Simulation summary

According to transition-state theory on optB88-vdW//r2SCAN+rVV10, the reaction F* + MoO2Cl2 → MoO2FCl2* (bound by one of its O in the place of that F) on amorphous HfO2 with 6.7 F per nm² (1.19 nm² cell, gas at 10 Pa) (remark: r2SCAN+rVV10 missed its lab check on sticking probabilities; a lower path may exist; includes a rearrangement of the surface; one patch of a glass that a learned potential made; the slab has a lower form; with estimated vibrations) has a log10 of the rate constant of the reaction from the adsorbed state in s⁻¹ (250 °C) of 2.2.